DFT results

r²SCAN predicts that an N vacancy with added H and F near the interface of Al2O3 on GaN(0001) (1.5 Å into the GaN from interface 1, the Ga face, (0001), of GaN against Al2O3) (remark: one site in one model; a metastable level in HSE06; its depth differs with its charge; the same calculation in HSE06 missed its lab check) has an E(+3/+2) − EV, with EV of GaN of 1.80 eV and an E(+2/+1) − EV, with EV of GaN of 0.68 eV.
HSE predicts that an Y–Sr defect pair (YHf–SrHf) in ordered Hf0.5Zr0.5O2 [#7] (polar orthorhombic phase, Hf and Zr in alternate (001) planes, charge 0, spin 1/2, about C1 symmetry, nucleus: Y with 8 O at 2.11 to 2.53 Å, part of the defect, 4.35 Å from the atom with the most spin) (remark: a lower, rearranged state exists) has a Voronoi atomic spin population ρ of 0.001 electrons and a spin-up minus spin-down p occupation in the atom's PAW sphere of 0.001 electrons.
HSE predicts that an Ag substitutional on Mg (AgMg) in ordered Mg0.75Cd0.25Te [#215] (an ordered alloy) has a full width at half maximum of the emission band at 300 K for electron capture at charge 0 of 0.26 eV.
HSE predicts that an N dangling bond backed by three Ga, with the N replaced by Se, near the Si3N4/polar GaN interfaces (1.1 Å into the GaN from interface 2, the N face, (000-1), of GaN against Si3N4) (remark: one site in one model; not checked against measurements) has a passivation reaction energy (negative if exothermic) exchanging atoms with trigonal Se and N2 molecules (Fermi level at mid-gap of GaN) of -1.29 eV.
r²SCAN predicts that an In atom (bonded to 5 O; 3.89 Å from the defect) at an O vacancy (charge +2; the missing O was bonded to 2 In and 1 Ga; nearest metals Ga at 2.0 Å, In at 2.2 Å, In at 2.6 Å, In at 3.0 Å and Ga at 3.4 Å) in amorphous In-Ga-O with In:Ga = 2:1 (remark: such values missed their lab check, which had only other elements; a learned potential made the glass) has a ¹¹⁵In NMR quadrupolar coupling parameter C_Q of -148 MHz and a ηQ of 0.54.
HSE06 on r²SCAN geometries predicts that a Ga atom (bonded to 5 O; 3.37 Å from the defect) at an O vacancy (charge +2; the missing O was bonded to 2 Ga and 2 Zn; nearest metals Ga at 2.1 Å, Zn at 2.2 Å, Zn at 2.5 Å, Ga at 2.6 Å and Ga at 3.4 Å) in amorphous In-Ga-Zn oxide (In:Ga:Zn = 1:2:1) (remark: such values missed their lab check; a learned potential made the glass) has a C_Q(⁷¹Ga) of 21.4 MHz.
rev-vdW-DF2 on r²SCAN+rVV10 geometries gives the reaction Si-C + H2S → Si-SH + H-C of one molecule with one Si-C bond in hybrid organosilica glass (SiCOH) with CH2 substituted for one in four bridging oxygens (simulation cell Si32C16O48H32) (at one 1.86 Å bond picked as typical, with the attacked Si bonded to 2 O and 2 C, and the leaving C to 2 H and 2 Si at angles of 107°, 110° and 115° to the bond) (remark: the same calculation in r2SCAN+rVV10 missed its lab check on reaction energies; the glass is a bond-switching model) an energy change on reaction, starting from the free gas and the gas-free glass (negative when favoured) of 0.65 eV.
HSE06 on r²SCAN+rVV10 geometries gives La-doped, O-deficient tetragonal HfO2 (P42/nmc) with La on 12.5% of cation sites and compensating vacancies on 3.12% of O sites (clamped to the polar phase's (001) plane at -2% biaxial strain, in its own lowest orientation, one quasi-random Hf28La4O62 cell) (remark: the same calculation in r2SCAN+rVV10 missed its lab check; the polar phase is strongly distorted; the tetragonal cell is distorted, and is tetragonal only on average) an energy relative to the polar o-phase (Pca2_1) film of -29.3 meV per formula unit.
optB88-vdW//rev-vdW-DF2 predicts that the reaction Ru(acac)3* → Ru(acac)2* + acac* on Al/Ru-terminated RuAl(110) (acac: acetylacetonate) (remark: this method puts whole depositions too far uphill) has a reaction energy at infinite separation of the adsorbed species of -0.85 eV.
optB88-vdW on rev-vdW-DF2 geometries gives an ordered monolayer of the phosphonic acid C7H9O3P (R-PO(OH)2 → RPO3H* + ½ H2, R = benzyl) on adsorbate-free Ir(111) surface (remark: not checked against measurements; a thicker slab probably binds a little more strongly; a small difference, which magnifies errors) an incremental reaction energy per added molecule (3.93 → 4.49 nm⁻², negative if exothermic) of -0.7 eV and an incremental reaction energy per added molecule (4.49 → 5.24 nm⁻², negative if exothermic) of -0.5 eV.
TASK on r²SCAN+rVV10 geometries predicts that γ-InSe (R3m) with Si on 3.12% of the In sites (5.3×10²⁰ cm⁻³) (bulk layered crystal, periodic array of neutral dopants, site beside 3 Se and 1 In (in its layer's upper half, along z), at the undoped r2SCAN+rVV10 lattice, site symmetry 3m, no spin-orbit coupling) (remark: the same calculation in HSE06 missed its lab check; another form is close in energy, and other methods may prefer it; the sampled k-points may miss some valleys) has an electron optical mass of 0.449 m0 and a Drude plasma frequency of 1.28 eV.
HSE06 on r²SCAN+rVV10 geometries predicts that vacancy-compensated Lu-doped Pca2₁ ZrO2, Lu on 6.25% of cation sites and vacancies on 1.56% of O sites ((111) film at 0% biaxial strain, one quasi-random Zr30Lu2O63 cell, uniform polarization reversal with the polar and spacer layers swapping roles) has a theoretical bandgap (at the transition state) of 5.2 eV.
ωB97X-D3(BJ) predicts that the gas-phase oxygen transfer Ir(hfac)(CO) + N2O → IrO(hfac)(CO) + N2 (hfac: hexafluoroacetylacetonate) has a 298 K reaction entropy at 1 bar of 8.8 J/(mol K) and a ΔZPE_rxn of -9.1 kJ/mol.
r²SCAN on r²SCAN+rVV10 geometries predicts that the reaction Ta-N + H2S → Ta-SH + H-N of one molecule with one Ta-N bond in non-crystalline Ta3N5 (at one 2.09 Å bond picked as typical, with the attacked Ta bonded to 5 N, and the leaving N to 4 Ta at angles of 97°, 99° and 148° to the bond) (remark: barely checked against measurements; a learned potential made the glass; other bonds change too; probably about 0.2 eV too low, to judge by coupled cluster on molecules; the search is unsure in glasses with a metal; the attacked bond doesn't fully break) has a reaction barrier measured from the free molecule and the empty glass of 2.34 eV and an ETS − E(lowest state of the molecule beside the bond) of 0.31 eV.
optB86b-vdW on r²SCAN geometries gives Ir on N's site in HfN [Fm-3m] (remark: not checked against measurements) an Ir impurity formation energy, referenced to bulk Ir and N2 of 6.72 eV.
r²SCAN+rVV10 predicts that GaN with dual cation substitution by Ca (8.33%) and Si (8.33%) in the layered-hexagonal (h-BN-type) phase, layers held planar (clamped to the wurtzite phase's (0001) plane at 0% biaxial strain, one quasi-random Ga40Ca4Si4N48 cell) has an average Bader charge per Ga atom of 1.68 e, an average Bader charge per Ca atom of 1.39 e, an average Bader charge per Si atom of 3.12 e and an average Bader charge per N atom of -1.77 e.
transition-state theory on r²SCAN+rVV10 gives one HF molecule in amorphous GeS2 (remark: not checked against measurements; a learned potential made the glass; uncertain by an order of magnitude or more; a real film may be far more permeable) a log10 of the permeability coefficient in mol/(m·s·Pa) at infinite dilution and 200 °C, median over 5 simulation cells of -14.0 and a log10 of the permeability coefficient in mol/(m·s·Pa) at infinite dilution and 400 °C, median over 5 simulation cells of -14.2.
r²SCAN+rVV10 predicts that the (0001) face of β-Si3N4 (6.0 OH + 6.0 NH per nm²) after adsorption of 5.3 HF per nm² (1.50 nm² cell) (remark: a rebuilt layer, which a real surface needn't reach; from a provisional projection; the starting surface has a lower form) has an average N-Si back-bond ICOHP before surface modification (bonds that stay intact, surface N that receives 1 added H) of -8.24 eV and a ⟨ICOHP⟩ of intact N–Si backbonds, after modification, surface N with 1 added H of -8.63 eV.
r²SCAN+rVV10 gives a surface Mo atom (bonded to O and 10 Mo, and to O of the adsorbate; 1.0 Å below the adsorbate-free surface's top heavy atom) beside intact adsorbed tricarbonyl(1,3-cyclohexadiene)ruthenium on p(2×1)-O/Mo(110) (0.5 ML, threefold hollow) (coverage 0.89 per nm²) (remark: a bond of the surface opens) a Mo-O bond distance of 2.04 Å, a minimum bond distance r_min(Mo–Mo) of 2.57 Å, a longest Mo–Mo bond length of 3.20 Å and a Mo–O(ads) bond length of 2.16 Å.
harmonic transition-state theory on r²SCAN+rVV10//rev-vdW-DF2 predicts that SiIOCH3* decomposition to CH3O* and SiI* over the Si-terminated (210) facet of HfSi (lattice parameters ordered b < c < a) (remark: the same calculation in rev-vdW-DF2 missed its lab check on barriers) has a log10(k1/s⁻¹), forward step, T = 200 °C of 6.0, a log10(k1/s⁻¹), forward step, T = 300 °C of 7.3, a log10(k1/s⁻¹), forward step, T = 400 °C of 8.2 and a base-10 logarithm of the per-site reverse rate constant in s⁻¹ at 300 °C and unit coverages of 7.5.
HISS predicts that interstitial F next to interstitial F in InGaZnO4 [P2/m] (with its cations ordered, net spin 1 μB at charge -1 and 0 μB at charge -2, in a metastable form at charge -2) (remark: one charge is never the lowest (negative U); such values missed their lab check) has an emission linewidth at 0 K for hole capture by the -2 charge state of 0.50 eV.
r²SCAN gives an O vacancy with added NH near the interface of orthorhombic Hf0.5Zr0.5O2(100) on amorphous SiO2 (0.3 Å into the orthorhombic Hf0.5Zr0.5O2 from interface 1) (remark: one site in one model; a metastable level in HSE06; a nearby site is lower; a lower state of another sort isn't counted; includes a wider rearrangement of the stack; its depth differs with its charge; the same calculation in HSE06 missed its lab check) an ε(+2/+1) − E_VBM (orthorhombic Hf0.5Zr0.5O2) of 1.05 eV.
RPBE//r²SCAN+rVV10 gives the reaction Cu(CO)2* + Br* → Cu vacancy + CuBr(CO)2(g) at a top Cu atom (originally bonded to 3 Br) on CuBr(110) (1.78 nm² cell) (remark: not checked against measurements; a state may be metastable; the whole slab distorted, so it may not be the real surface) an etch product desorption energy of 0.42 eV.
optB88-vdW//rev-vdW-DF2 predicts that the reaction Al(C2H5)3* → Al(C2H5)2* + C2H5* on Al/Rh-terminated RhAl(110) precovered with 3.0 PF3 per nm² (1.01 nm² cell) (remark: the same calculation in rev-vdW-DF2 missed its lab check on clean surfaces' barriers; the layer rearranges into a higher form than its reference, and a lower one may exist) has an Ea,app (from the gas-phase reactant) of -0.84 eV and a ΔEa,app (covered − clean), with gas-phase reference states of 0.59 eV.
HISS predicts that Ba on Zr's site in monoclinic ZrO2 [P21/c] (net spin 0 μB at charge 0 and 1 μB at charge -1) (remark: a lower electronic state was found; one charge is never the lowest (negative U); the host also self-traps holes; such barriers missed their lab check, and real ones can be far lower) has a classical barrier for hole capture at charge state -1 (configuration-coordinate diagram) of 0.06 eV.
DD-r²SCAN predicts that As on O's site in bixbyite In2O3 [Ia-3] (net spin 0 μB at charge +3 and 1 μB at charge +2, in a metastable form at charge +3) (remark: it has rearranged away from the named sites; a lower electronic state was found; one charge is never the lowest (negative U); one vibration describes it poorly; the host also self-traps holes; such barriers missed their lab check, and real ones can be far lower) has a classical barrier for hole capture at charge state +2 (configuration-coordinate diagram) of 0.02 eV.
DD-r²SCAN predicts that Ag on Si's site in 3C-SiC [F-43m] (net spin 2 μB at charge -1 and 1 μB at charge -2) (remark: the spin is unsure) has a (2-/-) defect level above the top of the valence band of 2.24 eV and a (2-/-) defect level below the bottom of the conduction band of 0.36 eV.
r²SCAN gives a Ga atom (bonded to 5 O; 3.62 Å from the defect) (the lower in coupling of 2 such) at an O vacancy (charge 0; the missing O was bonded to 1 In and 2 Ga; nearest metals In at 1.3 Å, Ga at 1.8 Å, Ga at 2.4 Å, In at 3.3 Å and Zn at 3.5 Å) in amorphous indium gallium zinc oxide with an atomic ratio of In:Ga:Zn = 2:3:1 (remark: such values missed their lab check; a learned potential made the glass) a C_Q(⁷¹Ga) of -10.7 MHz and a ηQ of 0.72.
rev-vdW-DF2 gives an ordered monolayer of the carboxylic acid C19H38O2 (R-COOH → RCOO* + ½ H2, R = octadecyl) on bare θ-TaN(0001), ending in Ta (remark: not checked against measurements; the uncoated surface has a lower, rebuilt form; a small difference, which magnifies errors; at one density or more, a carboxylate has bent over, and binds through its carbon too) an incremental reaction energy per added molecule (4.48 → 5.38 nm⁻², negative if exothermic) of -2.5 eV.
optB88-vdW//rev-vdW-DF2 predicts that the breakup of surface-bound RhCl(PF3)2 into adsorbed RhCl(PF3) and PF3 fragments on the (211) face of rhodium already carrying 7.3 CO per square nanometer (1.78 nm² cell) (remark: the same calculation in rev-vdW-DF2 missed its lab check on clean surfaces' barriers) has an Ea,app (from the gas-phase reactant) of -3.13 eV.
r²SCAN ΔSCF on r²SCAN+rVV10 geometries gives a W atom (bonded to 6 F, and to O of the surface) of intact adsorbed WF6 on HfO2(001) (monoclinic, clean surface) (coverage 0.95 per nm²) (remark: not checked against measurements; the surface is metastable, as it has a lower form; at best metastable, as a reacted form is lower; a bond of the surface opens; less sure for a transition metal in a compound) a W 4f7/2 binding-energy shift excluding final-state relaxation, relative to W coordinated to 6 F in gaseous WF6 of -0.54 eV.
RPBE on rescaled r²SCAN geometries gives a freestanding 1.24 nm (010) film of TiSi2 (titanium disilicide) [#70] (with a the shortest axis and c the longest, 18 atomic layers, both faces Si-terminated and cut 0.72 Å above the next Ti layer, with 4.9 O atoms/nm² adsorbed in an ordered layer on the top face, 300 K, current along [10-1]) (remark: not checked against measurements) a ballistic conductance per width G/W at -0.2 eV relative to the Fermi level of 6.83 G₀/nm, a ballistic conductance per width G/W at -0.1 eV relative to the Fermi level of 7.21 G₀/nm, a ballistic conductance per width G/W at +0.1 eV relative to the Fermi level of 6.03 G₀/nm and a ballistic conductance per width G/W at +0.2 eV relative to the Fermi level of 5.54 G₀/nm.